First-principles data

compound	system	functional	remark	log10 of the uptake rate ratio of Cu(111) to SiO2 at 250 °C
Cu(111) (clean) vs. a-SiO2 (4.1 OH nm⁻²)	initial uptake of MoCl5 after the inhibitor butylphosphonic acid (100 Pa; a layer with a one-molecule gap in each cell wherever it stays), precursor pressure of 10 Pa	transition-state theory on r2SCAN+rVV10 (no better than guessing on published processes)	this method missed its lab check on sticking probabilities; first steps on ideal surfaces, not a film's selectivity; one patch of a glass that a learned potential made; the slab has a lower form; this approach missed its lab check on selectivity; uptake on Cu(111) is rough	-3.2